Computed values

With r2SCAN on r2SCAN+rVV10 geometries, we obtain for a C atom (in C4H10Al; bonded to 2 H, C and Al; C-C 1.54 Å, C-Al 1.97 Å) of the adsorbed product of the step O-H* + AlEt3 → O-AlEt2* + C2H6 on α-cristobalite SiO2 (101) with silanol number α_OH = 4.9 nm⁻² (single silanols) (adsorbed at an areal density of 0.61/nm²) (remark: the product may have lower forms) a Bader charge of C (ground state) of -0.65 e, a Bader charge of C (with the core hole, counting its charge) of -1.30 e and an adsorbate's gain of Bader electrons with the core hole (which overstates the charge transfer) of 0.09.